DFT results

According to DD-PBE0 on HSE06 geometries, interstitial B in BN (F-43m) (charge 0, spin 1/2, about C2v symmetry, nucleus: B with 4 N at 1.54 to 1.58 Å, 2.43 Å from the atom with the most spin, mean of 2 alike) has an isotropic ¹¹B hyperfine coupling a of 3.54 MHz, an axial ¹¹B hyperfine coupling b (A∥ = a + 2b) of 1.06 MHz, a quadrupole coupling eQVzz/h of ¹¹B of -0.25 MHz and a net spin on the atom (in its Voronoi cell) of 0.001 electrons.